First-principles data

* bare Pt(111), reaction SiMe2(NMe2)2 → SiMe2(NMe2)* + NMe2* (SiMe2(NMe2)2 = bis(dimethylamino)dimethylsilane), 1.07 nm² cell: r2SCAN+rVV10 (remark: its electronic state is in doubt) Si-N distance at the transition state (a bond that the reaction breaks) 2.31 Å, lower bound on the transition state's imaginary frequency 115 cm-1
* GaAl7N8 in Cm, interstitial Co, an ordered alloy: G₀W₀@r2SCAN + r2SCAN relaxation energies (remark: a lower state may be missing; less sure for a partly filled d or f shell; an unsure finite-size correction; the host's gap may be too narrow; not converged with the cell's size; not checked against measurements) transition level above valence band (+3/+2) 0.99 eV
* wurtzite-type ZnO with magnesium substituted on 16.7% of the cation sites, no applied stress, one SQS realization with cell contents Zn40Mg8O48, uniformly poled (one domain): DFT-HSE06 (remark: the same calculation in r2SCAN+rVV10 missed its lab check) piezoelectric constant d33 10.9 pm/V, piezoelectric constant d31 -5.2 pm/V, piezoelectric constant d15 -9.7 pm/V, piezoelectric constant d33,f of a clamped film (along c) 5.89 pm/V
* gas-phase reaction GeH3Ph → GeH2 + C6H6: r2SCAN-D4//PBE0-D3(BJ) (remark: not checked against measurements) activation enthalpy at 298 K (one step) 213.6 kJ/mol